{"compound": "SrMgCu₂Cd₂", "space_group": "P3̄m1", "method": "PET-OMAD-S (machine-learned potential)", "shear modulus (Hill average) [GPa]": 17.81, "Young's modulus (Hill average) [GPa]": 47.06, "elastic constant C11 [GPa]": 95.94, "elastic constant C12 [GPa]": 54.16, "elastic constant C13 [GPa]": 32.97, "elastic constant C33 [GPa]": 35.97}
{"compound": "Sc₃Ir₂Ag", "space_group": "P4/mmm", "method": "PBEsol", "shear modulus (Hill average) [GPa]": 54.10, "Young's modulus (Hill average) [GPa]": 143.1, "elastic constant C11 [GPa]": 209.5, "elastic constant C12 [GPa]": 107.0, "elastic constant C13 [GPa]": 105.6, "elastic constant C33 [GPa]": 163.4}
{"compound": "Cs₂MgI₂Br₂", "space_group": "I4/mmm", "method": "PET-OMAD-S (machine-learned potential)", "shear modulus (Hill average) [GPa]": 5.26, "Young's modulus (Hill average) [GPa]": 14.07, "elastic constant C11 [GPa]": 29.74, "elastic constant C12 [GPa]": 10.68, "elastic constant C13 [GPa]": 6.55, "elastic constant C33 [GPa]": 24.45}
{"compound": "In₂BiSbTe₄", "space_group": "P2/m", "method": "SOGGA", "shear modulus (Hill average) [GPa]": 25.38, "Young's modulus (Hill average) [GPa]": 63.48, "Poisson's ratio (Hill average)": 0.251, "longitudinal speed of sound in a polycrystal [km/s]": 3.251, "transverse speed of sound in a polycrystal [km/s]": 1.875, "elastic Debye temperature [K]": 197.8}
{"compound": "Ag₂CdSiSSe₃", "space_group": "Cm", "method": "SevenNet-0 (machine-learned potential)", "shear modulus (Hill average) [GPa]": 9.57, "Young's modulus (Hill average) [GPa]": 26.81, "Poisson's ratio (Hill average)": 0.401, "longitudinal speed of sound in a polycrystal [km/s]": 3.391, "transverse speed of sound in a polycrystal [km/s]": 1.377, "elastic Debye temperature [K]": 157.3}
{"compound": "VWGe", "space_group": "P6̄2m", "method": "PET-OMAD-S (machine-learned potential)", "shear modulus (Hill average) [GPa]": 73.50, "Young's modulus (Hill average) [GPa]": 198.0, "elastic constant C11 [GPa]": 343.4, "elastic constant C12 [GPa]": 200.6, "elastic constant C13 [GPa]": 156.5, "elastic constant C33 [GPa]": 261.7}
{"compound": "InB4P4Sb", "space_group": "I-4", "method": "PET-OMat-S (machine-learned potential)", "shear modulus (Hill average) [GPa]": 85.10, "Young's modulus (Hill average) [GPa]": 205.2, "elastic constant C11 [GPa]": 214.4, "elastic constant C12 [GPa]": 56.26, "elastic constant C13 [GPa]": 74.64, "elastic constant C33 [GPa]": 205.1}
{"compound": "SrB₂C₂", "space_group": "P4/mbm", "method": "PBEsol", "shear modulus (Hill average) [GPa]": 94.00, "Young's modulus (Hill average) [GPa]": 228.5, "elastic constant C11 [GPa]": 381.4, "elastic constant C12 [GPa]": 198.2, "elastic constant C13 [GPa]": 22.09, "elastic constant C33 [GPa]": 156.3}